Computed values

Crystal, Symmetry, System, Method, Result
Bi2O2Se, I4/mmm, "tellurium dopant on a selenium site, with 12.5% tellurium", HSE06, calculated widest gap near the Fermi level 0.872 eV; calculated gap between filled and empty levels 0.872 eV
BaIn2S2Se2, Cccm, "arsenic dopant on a sulfur site, 1 out of 8", HSE03, calculated gap between filled and empty levels 1.134 eV; net spin moment of the cell 1 μB; largest spin moment on one atom 0.484 μB